Computed values

When an ordered Cd₀.₆Zn₀.₄S₀.₆Te₀.₄(010) slab (space group Cm) (film thickness 8.3 Å) is calculated with vdW-DF2, the calculated band gap is 1.51 eV.
When a neutral Se vacancy (site 1 of 2) in W2SSe2Te (space group P3m1) (24-atom cell) is calculated with DD-r2SCANH, the calculated max. energy gap near EF is 0.851 eV and the calculated E_LUMO − E_HOMO is 0.851 eV.
We ran MACE-MPA-0 (machine-learned potential) on a La4 Sc1(110) slab (space group I4/mmm) (film thickness 5.1 Å) and found that its surface energy γ is 0.65 J/m2.
We ran vdW-DF2 on the N(As) defect (next to 2 B) in As4 B1 Ga1 In2 (space group Pmm2) (1 in every 16 substituted) (remark: doubtful: it includes the strain energy of another functional's geometry) and found that its energy of substitution is -1.43 eV.
We ran LDA on an ordered Sr₀.₅Ca₀.₅Ga(010) slab (space group Amm2) (film thickness 6.2 Å) and found that its DOS within ~0.2 eV of EF is 0.487 states/eV per atom.
When a Ge4 Mo1 Nb1(110) slab (space group C2/m) (film thickness 9.3 Å) is calculated with r²SCAN, the surface energy γ is 1.66 J/m2.
We ran BLYP on the Ti(Y) defect (next to 3 Ca, 12 Mg and 1 Y) in Ca1 Mg8 Y3 (space group P3m1) (1 in every 9 substituted) and found that its DOS within ~0.4 eV of EF is 1.024 states/eV per atom, its near-EF spin polarization is 5.62 % and its largest on-site spin moment is 1.919 μ_B.
We ran r²SCAN on an Al5 Co2 Ni1(100) slab (space group I4mm) (film thickness 9.9 Å) and found that its surface energy γ is 1.57 J/m2.